First-principles data

compound & space group & system & method & remark & result \\
\hline
elementary step CH$_3$OH* + F* → CH$_3$O* + HF* on Mo(110) & - & - & optB88-vdW//rev-vdW-DF2 & not checked against measurements & ΔE of reaction with adsorbates at infinite separation 0.15 eV \\
GaN & - & interstitial zinc, charge +2 & HSE06 & - & d(Zn–N) for the 4th–6th nearest N atoms 2.54 Å; k$_{stretch}$(Zn–N) for the 4th–6th nearest N -0.5 eV/Å² \\
α-Al2O3 & R-3c & N on O's site next to interstitial H, charge 0, C1 symmetry, local vibrational mode: the highest of 3, mainly a stretch of N-H & r2SCAN & - & single-mode anharmonic fundamental ν$_{01}$ 3239 cm⁻¹; anharmonic first-overtone frequency 6325 cm⁻¹; anharmonic fundamental frequency with H replaced by D 2391 cm⁻¹; anharmonic H/D frequency ratio 1.355; relative anharmonic shift from the harmonic wavenumber -4.4 % \\
the aqueous cleavage of the Si-N bond of Si(NH2)2-NH in the ring Si(NH2)2NH(SiH2NH)2 (a cluster model of silicon nitride) by acid hydrolysis with H3O⁺ & - & 3 further explicit waters, etchant at 1 mol/L, associative path & PBE0-D3(BJ)/SMD//B3LYP-D4 & this method missed its lab check & ΔG$_{RC}$ relative to isolated reactants (T = 25 °C) -27.9 kJ/mol; activation free energy from the separated reactants to the first transition state (Si–O bond formation) at 25 °C 8.1 kJ/mol; Gibbs free energy of the first intermediate (adduct) relative to the separated reactants at 25 °C -7.4 kJ/mol; G(TS2, 2 H transfers) − G(separated reactants) at 25 °C 6.3 kJ/mol; G(INT2, adduct) − G(separated reactants) at 25 °C -17.8 kJ/mol; Gibbs free energy of TS3 (2 H transfers) relative to the separated reactants at 25 °C 3.5 kJ/mol \\
the reaction Ir(cyclo[C(CH2)CHCHCHCH])(chd)* → Ir(chd)* + cyclo[C(CH2)CHCHCHCH]* on Ir(211) & - & chd: 1,3-cyclohexadiene & rev-vdW-DF2 & an earlier saddle may be higher & transition-state Ir–C bond length for the bond being broken 2.96 Å; rigid-slab imaginary frequency at the first-order saddle point, given as a positive number 84 cm⁻¹; Bader charge on the adsorbate in the transition state (net) -0.33 e; E$_{ZPE}$(TS) − E$_{ZPE}$(IS) -0.02 eV \\
isolated Sn adatom on the clean p(2×2) buckled-dimer Si(100) surface & - & unreacted with the surface & PBEsol & the same calculation in r2SCAN+rVV10 missed its lab check; may include a change of the surface itself; the program warned about an electronic state & atomic binding energy to the surface, referenced to the atom in vacuum (positive if bound) 3.55 eV \\
β-Si$_3$N$_4$(0001) with NH$_2$ and NH coverages of 6.0 and 6.0 nm⁻² & - & gain peak (mostly the antisymmetric C-H stretch of CH3 bonded to O; the higher in wavenumber of 2 such) in the infrared difference spectrum (after less before, reacting groups only, field normal to the surface, 20 cm-1 line width) of the step N-H* + Hf(MeCp)2Me(OMe) → N-Hf(MeCp)2(OMe)* + CH4, 1.5 nm² cell & r2SCAN+rVV10 & such values missed their lab check in r2SCAN+rVV10; the product may have lower forms & harmonic frequency 3033 cm⁻¹ \\
aqueous cleavage of the Sn-O bond of Sn(CH3)(OH)2-OSn(OH)2CH3 (a cluster model of a tin-oxo resist) by F⁻ & - & 3 further explicit waters, etchant at 1 mol/L, a path on which the metal first binds the new group & B3LYP-D4/C-PCM & this method missed its lab check; the metal has fewer neighbors than in many solids, so may react far more easily than its film; the metal may hold too few waters; ωB97M-V's barriers on metals are below measured ones; forms with a further bridge, which can be much lower, were left out & free energy rise between the two structures that determine the ωB97M-V barrier (25 °C) 34.1 kJ/mol \\
aqueous reaction of water with the SiGe model cluster GeH(GeH$_3$)(SiH$_3$)-SiH$_3$ that breaks the Ge–Si bond & - & 3 further explicit waters, in pure water, direct path with no adduct & LC-ωPBE-D3(BJ)/SMD//B3LYP-D4 & this method missed its lab check; the change with temperature is unreliable; ωB97M-V's barriers for Ge and SiGe are far above those from measured etch rates & base-10 logarithm of the per-bond Eyring rate (s⁻¹) in neat water at 80 °C -19.2; base-10 logarithm of the per-bond Eyring rate (s⁻¹) in neat water at 160 °C -14.6 \\
dissociation of adsorbed SiHBr$_3$ into SiBr$_3$* and H* on Si-terminated Mo$_3$Si(110) & - & - & harmonic transition-state theory on RPBE//rev-vdW-DF2 & the barrier may be too low, as DFT didn't follow the whole path; it probably has a faster way to split; the reactant is unbound in this method, so this means little & log10 of the rate constant of the forward reaction in s⁻¹ at 200 °C 8.7; log10 of the rate constant of the forward reaction in s⁻¹ at 300 °C 9.4; log10 of the rate constant of the forward reaction in s⁻¹ at 400 °C 9.8 \\
bare Cu(111) & - & reaction Hthd → C11H19O2* + H* (by C-H scission; Hthd = 2,2,6,6-tetramethyl-3,5-heptanedione (enol)), 1.48 nm² cell & r2SCAN+rVV10 & not checked against measurements & ΔE$_{rxn}$ (separated reactants → adsorbed products) -0.39 eV \\
amorphous oxide with a metal composition of In:Ga:Zn = 1:1:4 & - & O atom (bonded to 3 In and 1 Zn; 2.83 Å from the defect) at an O vacancy (charge 0; the missing O was bonded to 1 In and 3 Zn; nearest metals Zn at 1.5 Å, Zn at 1.7 Å, In at 1.9 Å, Zn at 2.5 Å and Zn at 3.6 Å) & r2SCAN & such values missed their lab check; a learned potential made the glass & ¹⁷O quadrupole coupling C_Q (eQV_zz/h) 2.20 MHz; asymmetry parameter of the nuclear quadrupole interaction 0.83 \\